Calculated properties

rev-vdW-DF2 gives rhombohedral B3N2P in R32 a direction-averaged hole mass mh (harmonic mean) of 0.884 m_0, a Voigt–Reuss–Hill shear modulus of 40.59 GPa, an isotropic Young's modulus in the Voigt–Reuss–Hill (VRH) scheme of 98.76 GPa, a c11 of 349.5 GPa and a c12 of 31.47 GPa.